According to r²SCAN, a neutral Zn vacancy in BaCaZn2Ga2 [P-3m1] (24-atom cell) has a density of states within about 0.4 eV of the Fermi level of 0.500 states/eV per atom.

At the TM level, Mg2Th [Fd-3m] shows a density of states within about 0.4 eV of the Fermi level of 0.976 states/eV per atom.

According to GGA-PBEsol, Ti5Si3O [#193] has a density of states within about 0.4 eV of the Fermi level of 0.539 states/eV per atom.

According to r²SCAN, Pt2Ni2GeTi [#99] (remark: doubtful: the average over energy may be far from the value at the Fermi level itself, and can even change the other way) has a density of states within about 0.4 eV of the Fermi level of 0.428 states/eV per atom.

According to GGA-PBEsol, a neutral Si monovacancy (VSi) (site 3 of 8) in Si2CGe [#6] (32-atom simulation cell) (remark: doubtful: it relaxed to a cell whose proportions differ from the given one's by over 8%) has a density of states within about 0.4 eV of the Fermi level of 0.187 states/eV per atom.

According to GGA-PBEsol, AuAgPd2In [#8] has a density of states within about 0.4 eV of the Fermi level of 0.456 states/eV per atom.

At the HSE level, a neutral Ni monovacancy (VNi) in Y5Ni2As [#69] (32-atom simulation cell) shows a density of states within about 0.4 eV of the Fermi level of 0.655 states/eV per atom.

According to r²SCAN, a neutral Ba monovacancy (VBa) (site 1 of 2) in Ba3Ti2InO9 [#164] (30-atom simulation cell) has a density of states within about 0.4 eV of the Fermi level of 0.287 states/eV per atom, a spin polarisation near the Fermi level of 21.04 %, a net spin moment of the cell of 2.003 μB and a largest spin moment on one atom of 0.823 μB.

At the optB86b-vdW level, the neutral Sn self-interstitial (Sn_i) in Mg6CoSn2 [#189] (27-atom simulation cell) shows a density of states within about 0.4 eV of the Fermi level of 0.402 states/eV per atom, a spin polarisation near the Fermi level of -4.02 %, a net spin moment of the cell of 0.548 μB and a largest spin moment on one atom of 0.361 μB.

According to r²SCAN, CaMgHg2Al2 [#12] has a density of states within about 0.4 eV of the Fermi level of 0.326 states/eV per atom.

At the HSE level, a Na substitutional on Ca (NaCa) in CaY2ZrAs4 [#10] (1-in-4 replacement) shows a density of states within about 0.4 eV of the Fermi level of 0.177 states/eV per atom.

According to r²SCAN, Sr2Ga3 [C2/c] has a density of states within about 0.4 eV of the Fermi level of 0.534 states/eV per atom.

According to GGA-PBEsol, a Sc substitutional on In (ScIn) in rock-salt indium(II) selenide (12.5% Sc doping) (remark: doubtful: the k-mesh, or the interpolation on it, may be too coarse) has a density of states within about 0.4 eV of the Fermi level of 0.405 states/eV per atom.

At the mBEEF level, BaMgAgAl [R3m] shows a density of states within about 0.4 eV of the Fermi level of 0.596 states/eV per atom.

According to GGA-PBEsol, a neutral Pt-on-Ir antisite (PtIr) in CaIrPtSi2 [#129] (30-atom simulation cell) has a density of states within about 0.4 eV of the Fermi level of 0.352 states/eV per atom.

According to HSE, YB4 [P4/mbm] has a density of states within about 0.4 eV of the Fermi level of 0.085 states/eV per atom.

At the r2SCAN+D3(BJ) level, Mo3VSe6Te2 [#8] shows a density of states within about 0.4 eV of the Fermi level of 0.442 states/eV per atom.

According to SCAN, Ga substituting for Si (next to 3 C and 1 Si) in Ge2SiC [R3m] (25% Ga) has a density of states within about 0.4 eV of the Fermi level of 0.148 states/eV per atom.

At the MS1 level, a neutral Fe-on-Mg antisite (FeMg) in Mg2FeO4 [#70] (28-atom simulation cell) shows a density of states within about 0.4 eV of the Fermi level of 0.283 states/eV per atom, a spin polarisation near the Fermi level of 90.18 %, a net spin moment of the cell of 20 μB and a largest spin moment on one atom of 3.865 μB.

According to r²SCAN, a Cd substitutional on Ga (CdGa) in Ti4NiGaN2 [#187] (1-in-4 replacement) has a density of states within about 0.4 eV of the Fermi level of 0.634 states/eV per atom.

At the GGA-PBEsol level, a Fe substitutional on Ta (FeTa) in tantalum disilicide [#153] (1-in-9 replacement) shows a density of states within about 0.4 eV of the Fermi level of 0.321 states/eV per atom.

According to r2SCAN+SOC, a Ba substitutional on Sr (BaSr) in SrPdSn3 [#107] (1-in-5 replacement) has a density of states within about 0.4 eV of the Fermi level of 0.308 states/eV per atom.

At the LDA level, an Al substitutional on B (AlB) in La2RhNiB2N2 [#115] (12.5% Al doping) shows a density of states within about 0.4 eV of the Fermi level of 0.321 states/eV per atom.

At the WC level, a neutral Sn monovacancy (VSn) in NiSn2 [#225] (24-atom simulation cell) (remark: doubtful) shows a density of states within about 0.4 eV of the Fermi level of 0.453 states/eV per atom.